| crystal | space group | method | result |
|---|---|---|---|
| rhombohedral Br12 Rh1 S2 | R3̄m | r2SCAN+rVV10 | electrons per atom (filled shells, Rh 4d) 7.7; band centre from the Fermi level (filled shells, Rh 4d) -2.36 eV; electrons per atom (filled shells, S 3p) 3.7; electrons per atom (filled shells, Br 4p) 5.1; band centre from the Fermi level (filled shells, Br 4p) -2.01 eV |
| Ba2PdSe | Cmcm | r2SCAN+rVV10 | bulk modulus 35 GPa |
| Ba2CdZnO2Se2 | P3m1 | r2SCAN | mean electron effective mass 0.24 m_e |
| Mg5In2Ga | I4/mmm | r2SCAN | electrons per atom (filled shells, Ga 4p) 3.5; band centre from the Fermi level (filled shells, Ga 4p) -2.47 eV |